DFT results

- monoclinic RbNaIn2O4 (rubidium sodium indium oxide) [P2/m]: r2SCAN magnetization M 0.00 Bohr magnetons per atom
- Cs5TlPo2S [Amm2]: HSE06 theoretical direct band gap 2.21 eV
- Ba2LaSc3O8 [P4/mmm]: PBE average volume per atom 15.1 Å³ per atom
- tetragonal CePt2SiP [P4/nmm]: PBE magnetization M 0.00 Bohr magnetons per atom